Simulation summary

F–Si(100)(2×1) with one Si–F bond per dimer atom, surface Si atom (bonded to F and 3 Si, and to O of the adsorbate; 1.4 Å below the adsorbate-free surface's top heavy atom) beside reacted RuO4 (split into O2Ru (on Si) and 2 × O (on Si)), surface concentration Γ = 0.85 nm⁻² / HSE06 ΔSCF on r2SCAN+rVV10 geometries (remark: its lab check passed, but had no case like this; other products may be lower) / Si 2p3/2 BE (vs. E_vac of the adsorbate-free surface, one-point calibration to experiment): 107.07 eV / Si 2p3/2 binding energy shift relative to the substrate peak: 1.35 eV